Calculated properties

Within optB88-vdW//r2SCAN+rVV10, the reaction BCl3 → BCl2* + Cl* on amorphous Al₂O₃ with 7.2 OH/nm² (1.11 nm² cell) (remark: not checked against measurements; one patch of a glass that a learned potential made; other bonds change too; the slab has a lower form) is found to have an E(adsorbed products) − E(separated reactants) of -1.45 eV.